Computed values

La2Ni2AsP (space group P-6m2), neutral Ni vacancy (next to 3 As), 24-atom cell / DFT-PBEsol / mean radial displacement of the defect's first coordination shell (positive outward) -0.004 angstrom / largest host-atom relaxation distance 0.012 angstrom
Ga4PAs2Sb (space group No. 111), neutral As-on-Sb antisite defect (As_Sb), 32-atom simulation cell / DFT-HSE06 / mean radial displacement of the defect's first coordination shell (positive outward) -0.124 angstrom / largest host-atom relaxation distance 0.124 angstrom
Ag2CoSn3Se8 (space group No. 166), neutral Se-on-Ag antisite defect (Se_Ag), 28-atom simulation cell / DFT-PBEsol / mean radial displacement of the defect's first coordination shell (positive outward) -0.030 angstrom / largest host-atom relaxation distance 0.155 angstrom
Ca5Mg4Y (space group P4/mmm), neutral Ca-on-Mg antisite (site 1 of 2), 40-atom cell / DFT-r2SCAN / mean radial displacement of the defect's first coordination shell (positive outward) 0.157 angstrom / largest host-atom relaxation distance 0.219 angstrom